Computed values

hexagonal MoNbSe₂S₂ in P6̄m2, substitutional bismuth impurity at the sulfur site, 25% Bi-doped; r2SCAN+D3(BJ)-ATM; mean density of states in a window of roughly ±0.4 eV centred on E_F: 0.515 states/eV per atom
orthorhombic CuAl₂ in Cmcm, neutral copper vacancy, simulation box of 36 atoms; DFT-PBE; mean density of states in a window of roughly ±0.4 eV centred on E_F: 0.338 states/eV per atom
Ga2Al2N3P in P3m1; PBE+D3(BJ); mean density of states in a window of roughly ±0.4 eV centred on E_F: 0.068 states/eV per atom
monoclinic Al₂Zr₅C₃ in C2/m, substitutional nitrogen impurity at the carbon site (site 2 of 2), sublattice concentration 1/9; DFT-PBE; mean density of states in a window of roughly ±0.4 eV centred on E_F: 0.326 states/eV per atom
monoclinic Mo₃TiTe₈ in Pm; DFT-PBE; mean density of states in a window of roughly ±0.4 eV centred on E_F: 0.485 states/eV per atom
C15 W₂Zr, neutral tungsten vacancy, simulation box of 24 atoms; DFT-PBE; mean density of states in a window of roughly ±0.4 eV centred on E_F: 0.763 states/eV per atom
rhombohedral Mo₆SbS₈ in R3̄, neutral interstitial oxygen atom, simulation box of 30 atoms; DFT-PBEsol; mean density of states in a window of roughly ±0.4 eV centred on E_F: 0.339 states/eV per atom
PdPt3Ge2Si2 in Pm; DFT-PBE; mean density of states in a window of roughly ±0.4 eV centred on E_F: 0.260 states/eV per atom
rhombohedral Al₂RuBiO₆ in R3, substitutional manganese impurity at the aluminum site (site 2 of 2), 12.5% Mn-doped; TPSS (remark: doubtful); mean density of states in a window of roughly ±0.4 eV centred on E_F: 0.292 states/eV per atom; spin polarisation near the Fermi level: -65.41 %
B1 InN; DFT-PBEsol (remark: doubtful); mean density of states in a window of roughly ±0.4 eV centred on E_F: 0.045 states/eV per atom
tetragonal InAl₃ in I4/mmm, substitutional lead impurity at the indium site, sublattice concentration 1/9; r2SCAN+D3(BJ) (remark: doubtful); mean density of states in a window of roughly ±0.4 eV centred on E_F: 0.365 states/eV per atom
tetragonal CuAl in P4/mmm; DFT-PBEsol; mean density of states in a window of roughly ±0.4 eV centred on E_F: 0.291 states/eV per atom
CrTiHfN3 in Imm2; DFT-PBE; mean density of states in a window of roughly ±0.4 eV centred on E_F: 0.377 states/eV per atom; spin polarisation near the Fermi level: -14.07 %; maximum local spin moment: 2.071 μB
tetragonal Mn₂ZnS₄ in I4₁/amd; PW91; mean density of states in a window of roughly ±0.4 eV centred on E_F: 0.547 states/eV per atom; spin polarisation near the Fermi level: -69.97 %; maximum local spin moment: 2.029 μB
Mo in Im-3m, V substituting for Mo, 1 in 32; DFT (LDA); mean density of states in a window of roughly ±0.4 eV centred on E_F: 0.608 states/eV per atom
tetragonal Os₂CsO₆ in I4₁/amd, substitutional nitrogen impurity at the oxygen site, sublattice concentration 1/24; DFT (r2SCAN) (remark: doubtful: the average over energy may be far from the value at the Fermi level itself, and can even change the other way); mean density of states in a window of roughly ±0.4 eV centred on E_F: 0.513 states/eV per atom
B2 AlSc, substitutional indium impurity at the aluminum site, sublattice concentration 1/16; DFT-PBE; mean density of states in a window of roughly ±0.4 eV centred on E_F: 0.538 states/eV per atom
δ′-NbN, substitutional oxygen impurity at the nitrogen site, sublattice concentration 1/18; DFT (r2SCAN); mean density of states in a window of roughly ±0.4 eV centred on E_F: 0.149 states/eV per atom
orthorhombic Sn₄SiGe₅ in Imm2, substitutional antimony impurity at the tin site (site 2 of 4), 25% Sb-doped; DFT (r2SCAN); mean density of states in a window of roughly ±0.4 eV centred on E_F: 0.237 states/eV per atom
orthorhombic CSi₂ in Fddd; DFT (r2SCAN); mean density of states in a window of roughly ±0.4 eV centred on E_F: 0.200 states/eV per atom
rhombohedral VHfH₄ in R3̄m, neutral vanadium vacancy, simulation box of 24 atoms; DFT-PBE; mean density of states in a window of roughly ±0.4 eV centred on E_F: 0.417 states/eV per atom; spin polarisation near the Fermi level: 11.29 %; total spin moment m_s of the cell: 1.413 μB; maximum local spin moment: 0.479 μB
TiTaAl4 in Amm2, neutral Ta vacancy, 36-atom cell; DFT (LDA); mean density of states in a window of roughly ±0.4 eV centred on E_F: 0.422 states/eV per atom
rhombohedral Hf₂CN in R3̄m; DFT (LDA); mean density of states in a window of roughly ±0.4 eV centred on E_F: 0.235 states/eV per atom
melonite (NiTe₂), neutral nickel vacancy, simulation box of 27 atoms; DFT (LDA); mean density of states in a window of roughly ±0.4 eV centred on E_F: 0.550 states/eV per atom